We ran WC on cubic Ba2IrLaO6 (space group Fm-3m) and found that its average DOS within approximately ±0.2 eV of the Fermi level is 0.392 states/eV per atom, its spin polarisation near the Fermi level is -74.64 % and its maximum local spin moment is 0.979 μB.
When monoclinic zirconium disulfide (ZrS2) (space group P21/c) is calculated with PBE0@PBE, the calculated minimum direct band gap is 2.567 eV.
When Pb2ZnSn2Te5 (space group P4mm) is calculated with r²SCAN, the formation energy is -0.14 eV/atom.
When double perovskite strontium gallium tantalate (space group Fm-3m) (+3% biaxial strain in the (110) plane, other dimensions held) is calculated with PET-OMat-S (machine-learned potential) (remark: without LO-TO splitting), the top zone-centre optical mode is 769 1/cm.